{"compound": "a-SiO2 slab with 4.1 surface OH per nm²", "system": "reaction O-[C8H11O2Si]* + HfCp(NMe2)3 → O-Hf(C5H5)(NMe2)2* + [C8H11O2Si]NMe2 (HfCp(NMe2)3 = (cyclopentadienyl)tris(dimethylamido)hafnium) at a full inhibitor layer of trimethoxy(phenyl)silane (bound by SiPh(OMe)3 + H* → SiC8H11O2* + CH4O; 2.1 per nm²), 1.45 nm² cell, gas at 10 Pa", "method": "transition-state theory on rev-vdW-DF2//r2SCAN+rVV10", "remark": "not checked against measurements; one patch of a glass that a learned potential made; the slab has a lower form; with estimated vibrations", "log10 of the rate constant from the adsorbed state in s⁻¹ at 250 °C": -17.1}
{"compound": "a-Si3N4 with an areal density of 4.3 per nm² for NH2 and 4.3 per nm² for NH", "system": "reaction [C4H10N]H* + Hf(NMe2)4 → [C4H10N]Hf(NMe2)3* + HNMe2 (Hf(NMe2)4 = tetrakis(dimethylamido)hafnium) at a full inhibitor layer of butylamine (bound by BuNH2 → C4H11N*; 1.7 per nm²), 1.16 nm² cell, gas at 10 Pa", "method": "transition-state theory on HSE06-D3(BJ)//r2SCAN+rVV10", "remark": "not checked against measurements; an unconfirmed saddle; its edge-sharing tetrahedra may be unusually reactive; one patch of a glass that a learned potential made; other bonds change too; the slab has a lower form; with estimated vibrations", "log10 of the rate constant from the adsorbed state in s⁻¹ at 250 °C": 4.9}